{"formula": "La6CoSn2", "sg": "P-62m", "xc": "HSE06 hybrid DFT", "remark": "doubtful: it includes the strain energy of another functional's geometry", "enthalpy of formation [eV/atom]": -0.39}
{"formula": "Mn4FeAl5", "sg": "P4/mmm", "xc": "MACE-MPA-0 (machine-learned potential)", "elastic stiffness coefficient c44 [GPa]": 125.0, "Voigt-Reuss-Hill Poisson ratio ν_VRH": 0.272, "polycrystalline longitudinal sound velocity [km/s]": 6.686, "S-wave velocity of the polycrystalline material [km/s]": 3.744, "θD^el [K]": 527.4}
{"formula": "CsSnSb", "sg": "C2/m", "case": "neutral Cs-site vacancy, vs. pure elements, 36 atoms/cell", "xc": "r2SCAN+SOC", "remark": "doubtful: it includes the strain energy of another functional's geometry", "formation enthalpy [eV]": 1.69}
{"formula": "W2C", "sg": "P-31m", "xc": "r2SCAN meta-GGA", "calculated band gap [eV]": 0.00, "experiment": "W2C (orthorhombic, Pbcn): band gap 0 eV (metallic, no gap)"}
{"formula": "MgSn4ZnO6", "case": "neutral Mg-on-Sn antisite (site 3 of 4) in a sheet, 36-atom cell, from the pure elements", "xc": "r2SCAN+D3(BJ)", "formation enthalpy [eV]": -2.28}
{"formula": "B3N2As", "sg": "I-4m2", "case": "neutral B-site vacancy (next to 4 N), vs. pure elements, 30 atoms/cell", "xc": "r2SCAN meta-GGA", "remark": "doubtful", "formation enthalpy [eV]": -0.25}
{"formula": "Sc3RuCo2Ga3", "sg": "P31m", "case": "neutral Ga on the Co site, supercell of 27 atoms", "xc": "GGA-PBEsol", "N(E) within ~0.4 eV of EF [states/eV per atom]": 0.735, "net spin magnetization integrated over the cell [Bohr magnetons]": 0.000, "maximum site-projected spin moment [Bohr magnetons]": 0.000}
{"formula": "SrRuNiSi2", "sg": "I-4m2", "xc": "HISS+SOC", "calculated band gap [eV]": 0.00}